[DFT (PBE)] C1 Ti1 Zr1 in #160: atomic volume = 15.2 Å3/atom
[Stillinger-Weber (force field)] Cd3 S4 Zn1 in #115: atomic volume = 23.4 Å3/atom
[PET-OMAD-S (machine-learned potential)] Au1 Ta3 in #225: Voigt–Reuss–Hill shear modulus = 43.87 GPa, Young's modulus (Voigt–Reuss–Hill average) = 122.6 GPa, maximum zone-centre phonon frequency ω_max of the modelled cell = 171.9 cm-1, ΔH_mix from the Im-3m end members Ta and Au = 58.44 meV per atom, Poisson's ratio νH in the Hill approximation = 0.398
[DFT (PBEsol)] RhCu in Pmmn: electron-phonon coupling constant λ = 0.406, mean free path of electrons at room temperature = 4.334 nm
[DFT (PBEsol)] Hf2 Pd1 in #139: phonon-limited basal-plane resistivity at room temperature = 14.93 μΩ cm, phonon-limited electrical resistivity ρc at room temperature = 16.84 μΩ cm, electron-phonon coupling constant λ = 0.324, mean free path of electrons at room temperature = 8.931 nm
[optB88-vdW] zinc-blende ZnS, under biaxial strain of +1.5% in the (001) plane: direction-averaged hole mass mh (harmonic mean) = 0.378 mₑ, energy relative to the unstrained structure = 2.133 meV per atom, mean in-plane stress σ∥ (positive = tensile) = 1.237 GPa; vs experiment: unstrained ZnS (zincblende, F-43m): hole mass 0.59 m_e (300 K)
[PW91] Mg1 S3 Zn2 in #119: computed minimum direct energy gap = 2.501 eV
[PET-OMAD-S (machine-learned potential)] Al2 In1 N1 P2 in #156: atomic volume = 18.6 Å3/atom